First-principles data

Calculations on Nb₄S₈Ta (space group P6₃/mmc, hexagonal) with DFT-r2SCAN yield a field gradient Vzz (Ta) of -14.5 ×10²¹ V/m², a field gradient's asymmetry (Ta) of 0.70, a quadrupole coupling size (Ta) of 1109 MHz and a highest NQR line (Ta) of 225 MHz.
Calculations on Ir₂NiTa (space group P4/mmm, tetragonal) with DFT-r2SCAN yield a field gradient Vzz (Ir) of 14.4 ×10²¹ V/m², a field gradient's asymmetry (Ir) of 0.23, a quadrupole coupling size (Ir) of 284 MHz and a highest NQR line (Ir) of 143 MHz.
Calculations on AuMg₄Pd₂Rh (space group R3̄m, rhombohedral) with DFT-r2SCAN yield a field gradient Vzz (Au) of 2.35 ×10²¹ V/m², a field gradient's asymmetry (Au) of 0.00, a quadrupole coupling size (Au) of 31.0 MHz and a highest NQR line (Au) of 15.5 MHz.
Calculations on AuCa₄Pt (space group P4/mmm, tetragonal) with DFT-r2SCAN yield a field gradient Vzz (Au) of -3.11 ×10²¹ V/m², a field gradient's asymmetry (Au) of 0.00, a quadrupole coupling size (Au) of 41.1 MHz and a highest NQR line (Au) of 20.5 MHz.
With DFT-r2SCAN, we obtain for Ag₁₄AuGa (space group Amm2, orthorhombic) a field gradient Vzz (Au) of -4.84 ×10²¹ V/m², a field gradient's asymmetry (Au) of 0.98, a quadrupole coupling size (Au) of 64.1 MHz and a highest NQR line (Au) of 36.8 MHz.
With DFT-r2SCAN, we obtain for GePd₂Sr₅ (space group I4/mcm, tetragonal) a field gradient Vzz (Pd) of -7.37 ×10²¹ V/m², a field gradient's asymmetry (Pd) of 0.14, a quadrupole coupling size (Pd) of 118 MHz, a highest NQR line (Pd) of 35.1 MHz, a field gradient Vzz (Ge) of 1.52 ×10²¹ V/m² and a field gradient's asymmetry (Ge) of 0.00.
With r2SCAN+rVV10, we obtain for Cl₆Eu₂Rb (space group P3̄1m, trigonal) a field gradient Vzz (Rb) of 0.85 ×10²¹ V/m², a field gradient's asymmetry (Rb) of 0.00, a quadrupole coupling size (Rb) of 2.74 MHz, a highest NQR line (Rb) of 1.37 MHz, a field gradient Vzz (Cl) of -2.50 ×10²¹ V/m² and a field gradient's asymmetry (Cl) of 0.28.
With DFT-r2SCAN, we obtain for Sc2Ir (space group Fd-3m) a field gradient Vzz (Ir) of 1.46 ×10²¹ V/m², a field gradient's asymmetry (Ir) of 0.00, a quadrupole coupling size (Ir) of 28.9 MHz and a highest NQR line (Ir) of 14.4 MHz.
Calculations on B₂Ga₃Ir₆Sn₂ (space group P6̄2m, hexagonal) with DFT-r2SCAN yield a field gradient Vzz (Ir) of -24.8 ×10²¹ V/m², a field gradient's asymmetry (Ir) of 0.69, a quadrupole coupling size (Ir) of 489 MHz and a highest NQR line (Ir) of 264 MHz.
With DFT-r2SCAN, we obtain for Au₂Ca₅In (space group I4/mcm, tetragonal) a field gradient Vzz (Au) of -15.5 ×10²¹ V/m², a field gradient's asymmetry (Au) of 0.14, a quadrupole coupling size (Au) of 205 MHz and a highest NQR line (Au) of 103 MHz.
Calculations on NiPt12Cu6 (space group R-3) with DFT-r2SCAN yield a field gradient Vzz (Ni) of 5.62 ×10²¹ V/m², a quadrupole coupling size (Ni) of 22.0 MHz and a highest NQR line (Ni) of 11.0 MHz.
With DFT-r2SCAN, we obtain for AuCuPt₂ (space group R3̄m, rhombohedral) a field gradient Vzz (Pt) of -3.32 ×10²¹ V/m² and a field gradient's asymmetry (Pt) of 0.00.
With DFT-r2SCAN, we obtain for Ge₄IrRh₂ (space group C2/m, monoclinic) a field gradient Vzz (Ir) of 21.6 ×10²¹ V/m², a field gradient's asymmetry (Ir) of 0.43, a quadrupole coupling size (Ir) of 427 MHz and a highest NQR line (Ir) of 220 MHz.
Calculations on BiCaIrO₆ (space group P3̄1c, trigonal) with DFT-r2SCAN yield a field gradient Vzz (Bi) of 1.51 ×10²¹ V/m².
With DFT-r2SCAN, we obtain for Ge₄Pd₃Pt (space group Pm, monoclinic) a field gradient Vzz (Pt) of 7.13 ×10²¹ V/m² and a field gradient's asymmetry (Pt) of 0.17.
Calculations on CeGe₃Os (space group I4mm, tetragonal) with DFT-r2SCAN yield a field gradient Vzz (Os) of -5.07 ×10²¹ V/m², a field gradient's asymmetry (Os) of 0.07, a quadrupole coupling size (Os) of 105 MHz and a highest NQR line (Os) of 52.8 MHz.
With DFT-r2SCAN, we obtain for Ac₂AuIrO₈ (space group P1̄, triclinic) a field gradient Vzz (Au) of -21.0 ×10²¹ V/m², a field gradient's asymmetry (Au) of 0.96, a quadrupole coupling size (Au) of 278 MHz and a highest NQR line (Au) of 159 MHz.
Calculations on YMg2Au2Ga2 (space group R-3m) with DFT-r2SCAN yield a field gradient Vzz (Au) of 11.6 ×10²¹ V/m², a field gradient's asymmetry (Au) of 0.00, a quadrupole coupling size (Au) of 154 MHz and a highest NQR line (Au) of 76.9 MHz.
With DFT-r2SCAN, we obtain for CoIrRuTa (space group Pmmm, orthorhombic) a field gradient Vzz (Ir) of 10.9 ×10²¹ V/m², a field gradient's asymmetry (Ir) of 0.40, a quadrupole coupling size (Ir) of 214 MHz and a highest NQR line (Ir) of 110 MHz.
Calculations on Al₃Ge₂PtZr₃ (space group P6̄2m, hexagonal) with DFT-r2SCAN yield a field gradient Vzz (Pt) of -4.22 ×10²¹ V/m² and a field gradient's asymmetry (Pt) of 0.00.
With DFT-r2SCAN, we obtain for Li2CrTiSe4 (space group P2/m) a field gradient Vzz (Cr) of 0.71 ×10²¹ V/m², a field gradient's asymmetry (Cr) of 0.27, a quadrupole coupling size (Cr) of 2.56 MHz, a highest NQR line (Cr) of 1.30 MHz, a field gradient Vzz (Ti) of 4.06 ×10²¹ V/m² and a field gradient's asymmetry (Ti) of 0.11.
With DFT-r2SCAN, we obtain for CdF₁₂Hg₄ (space group I4/mmm, tetragonal) a field gradient Vzz (Hg) of -8.85 ×10²¹ V/m², a field gradient's asymmetry (Hg) of 0.26, a quadrupole coupling size (Hg) of 82.8 MHz and a highest NQR line (Hg) of 41.9 MHz.
With DFT-r2SCAN, we obtain for GeMgPt₂ (space group Cmcm, orthorhombic) a field gradient Vzz (Pt) of 16.9 ×10²¹ V/m² and a field gradient's asymmetry (Pt) of 0.65.
Calculations on As₃AuBa₂ (space group Fmmm, orthorhombic) with r2SCAN+rVV10 yield a field gradient Vzz (Au) of 32.0 ×10²¹ V/m², a field gradient's asymmetry (Au) of 0.79, a quadrupole coupling size (Au) of 423 MHz and a highest NQR line (Au) of 233 MHz.
Calculations on IrRbTe₂ (space group R3̄m, rhombohedral) with r2SCAN+rVV10 yield a field gradient Vzz (Ir) of 10.2 ×10²¹ V/m² and a field gradient's asymmetry (Ir) of 0.00.
With DFT-r2SCAN, we obtain for La₂Mg₄PdPt (space group Amm2, orthorhombic) a field gradient Vzz (Pt) of 31.0 ×10²¹ V/m² and a field gradient's asymmetry (Pt) of 0.63.
Calculations on AuCaIn₃ (space group P2₁/m, monoclinic) with DFT-r2SCAN yield a field gradient Vzz (Au) of -12.9 ×10²¹ V/m² and a field gradient's asymmetry (Au) of 0.75.
Calculations on Au₂InMg₃ (space group P4/mmm, tetragonal) with DFT-r2SCAN yield a field gradient Vzz (Au) of 2.53 ×10²¹ V/m², a field gradient's asymmetry (Au) of 0.00, a quadrupole coupling size (Au) of 33.4 MHz and a highest NQR line (Au) of 16.7 MHz.
Calculations on Cu₂GaOsSc₄ (space group R3̄m, rhombohedral) with DFT-r2SCAN yield a field gradient Vzz (Os) of 0.36 ×10²¹ V/m², a field gradient's asymmetry (Os) of 0.00, a quadrupole coupling size (Os) of 7.53 MHz and a highest NQR line (Os) of 3.77 MHz.
With DFT-r2SCAN, we obtain for La2Ir3PtAl4 (space group P-4m2) a field gradient Vzz (Pt) of 19.8 ×10²¹ V/m² and a field gradient's asymmetry (Pt) of 0.00.
With r2SCAN+rVV10, we obtain for HgOsCl6 (space group C2/c) a field gradient Vzz (Hg) of -27.1 ×10²¹ V/m², a field gradient's asymmetry (Hg) of 0.92, a quadrupole coupling size (Hg) of 254 MHz, a highest NQR line (Hg) of 144 MHz, a field gradient Vzz (Os) of 17.2 ×10²¹ V/m² and a field gradient's asymmetry (Os) of 0.33.
Calculations on Ir₂La₃Zn₃ (space group Cmcm, orthorhombic) with DFT-r2SCAN yield a field gradient Vzz (Ir) of -21.4 ×10²¹ V/m², a field gradient's asymmetry (Ir) of 0.71, a quadrupole coupling size (Ir) of 421 MHz and a highest NQR line (Ir) of 228 MHz.